Computed values

Ni3Si (space group Pm-3m), interstitial He, most stable site, He next to 3 Ni and 1 Si, He taken from He gas by r2SCAN meta-GGA (remark: not checked against measurements) → solution energy (without zero-point energy) 5.13 eV, solution energy (with zero-point energy) 5.24 eV
Ru (space group #194), substitutional-interstitial Cu-B pair (Cu on the Ru site), supercell of 96 sites, pair distance 1.94 Å, 2 shared host neighbours, B with 5 neighbouring Ru by RPBE on rescaled r2SCAN geometries (remark: not checked against measurements) → binding energy (positive if they attract) 0.177 eV
substitutional Pt on the W site in amorphous W$_{64}$B$_{20}$N$_{16}$, site-averaged by r2SCAN meta-GGA (remark: not checked against measurements; a learned potential made the glass; sites were chosen for an easy hop of the host's atom) → binding energy to a neighbouring W vacancy (positive if they attract) 0.33 eV, barrier to hop into a neighbouring W vacancy 0.49 eV, activation energy of the vacancy hop relative to W's own (barrier difference less binding) -0.73 eV
HF(ads) → F(ads) + H(ads) on Rh(111) with 11.9 F atoms per nm² preadsorbed, surface cell area 1.01 nm² by RPBE//rev-vdW-DF2 (remark: not checked against measurements; an adsorbed state may be short-lived) → reaction energy (each species adsorbed separately) 2.72 eV